DFT results

(100) CoYGe2 surface [#63], 8.2 Å slab | r²SCAN | electron work function 3.84 eV
(010) Ti3C2N surface [#71], 4.3 Å slab | GGA-PBEsol | electron work function 3.48 eV
(100) YB2C surface [#55], 6.7 Å slab | r²SCAN | electron work function 3.07 eV
SrMg2Pt [Cmcm], (001) surface, 16.2 Å film | HSE | electron work function 3.15 eV
(010) Ti2CaN3 surface [#71], 4.1 Å slab | mBEEF | electron work function 2.33 eV
BiTeSe4 [#10], 2D sheet, 4-layer | LDA | electron work function 5.66 eV
(001) MoTi3C3 surface [#63], 6.4 Å slab | r²SCAN | electron work function 4.08 eV
MnAlSi [P4/nmm], (001) surface, 11.4 Å film | GGA-PBEsol | electron work function 4.67 eV
TiScSi, (001)-cut slab, roughly 7 angstroms thick, using the ordered phase's crystallographic axes, outermost scandium atoms replaced by zirconium | HSE | electron work function 3.20 eV
(001) RhLaGe surface [#12], 10.4 Å slab | HSE | electron work function 2.53 eV
MoCu [P4/mmm], (110) surface, 9.0 Å film | HSE | electron work function 4.06 eV
(101) Al5CuNi4 surface [#123], 8.5 Å slab | HSE12 | electron work function 4.39 eV